Calculated properties

## As1 Cd1 Ge1 P1 (space group I212121), (102)-oriented surface
DFT-r2SCAN results
specific surface energy: 0.7 J/m2

## chalcopyrite copper thiogallate (space group I-42d), (102)-oriented surface
r²SCAN+rVV10 results
specific surface energy: 0.8 J/m2